DFT results

compound	space group	case	functional	remark	solution energy of Sc under Mo-rich conditions, relative to bulk Sc [eV]	solution energy of Sc under Si-rich conditions, relative to bulk Sc [eV]
MoSi2	I4/mmm	Sc on Si's site, rich limits set by the pure elements or spontaneous vacancies, ignoring other compounds	RPBE on r2SCAN geometries	not checked against measurements; may not be converged with the cell's size	0.46	1.15